- silicon-I, defect pair of substitutional carbon and the cobalt interstitial, charge 0, spin 1/2, about C2v symmetry, nucleus: Si with 4 Si at 2.35 to 2.36 Å, 4.56 Å from the atom with the most spin, mean of 4 alike: r2SCAN on HSE06 geometries (remark: the isotropic part lacks core polarization) isotropic ²⁹Si hyperfine parameter A_iso -13.8 MHz, ²⁹Si dipolar hyperfine coupling T (A∥ = a_iso + 2T) -1.74 MHz
- beta-silicon nitride, defect pair of a carbon atom occupying a nitrogen lattice site and the oxygen interstitial, charge +2, spin 1/2, on the N site with 3 Si at a mean 1.73 Å, about C1 symmetry, nucleus: Si with 4 N at 1.71 to 1.94 Å, 2.79 Å from the atom with the most spin: HSE (remark: the isotropic part lacks core polarization) isotropic ²⁹Si hyperfine parameter A_iso -56.9 MHz, ²⁹Si dipolar hyperfine coupling T (A∥ = a_iso + 2T) -4.57 MHz
- hafnon (hafnium silicate), nitrogen atom occupying an oxygen lattice site, charge +3, spin 1, about C1 symmetry, nucleus: Si with 4 O at 1.58 to 1.77 Å, 2.4 Å from the atom with the most spin: PBEsol on HSE06 geometries (remark: this charge is never the stable one; a lower, rearranged state exists; the isotropic part lacks core polarization) isotropic ²⁹Si hyperfine parameter A_iso -23.3 MHz, ²⁹Si dipolar hyperfine coupling T (A∥ = a_iso + 2T) -2.49 MHz
- 4H-silicon carbide, oxygen interstitial, 4H polytype, charge -1, spin 1/2, about Cs symmetry, nucleus: Si with 4 C at 1.87 to 1.89 Å, 2.73 Å from the atom with the most spin, mean of 2 alike: PBEsol on HSE06 geometries (remark: this charge is never the stable one; probably depends on the cell's size; rough, as it's sensitive to the k-mesh; the isotropic part lacks core polarization) isotropic ²⁹Si hyperfine parameter A_iso -21.0 MHz, ²⁹Si dipolar hyperfine coupling T (A∥ = a_iso + 2T) -1.52 MHz
- disilicon dinitride oxide (space group Cmc2₁, #36), defect pair of nitrogen on the oxygen site and a vacancy on the oxygen sublattice, charge +2, spin 1/2, about Cs symmetry, nucleus: Si with 1 O at 1.62 Å and 3 N at 1.71 to 1.73 Å, 3.88 Å from the atom with the most spin, mean of 2 alike: PBEsol on HSE06 geometries (remark: the isotropic part lacks core polarization) isotropic ²⁹Si hyperfine parameter A_iso 1.83 MHz, ²⁹Si dipolar hyperfine coupling T (A∥ = a_iso + 2T) -0.30 MHz
- low quartz (silica), carbon atom occupying an oxygen lattice site, charge +1, spin 1/2, about C1 symmetry, nucleus: Si with 4 O at 1.59 to 1.64 Å, 4.24 Å from the atom with the most spin: PBEsol on HSE06 geometries (remark: this charge is never the stable one; the isotropic part lacks core polarization) isotropic ²⁹Si hyperfine parameter A_iso -10.7 MHz, ²⁹Si dipolar hyperfine coupling T (A∥ = a_iso + 2T) -0.88 MHz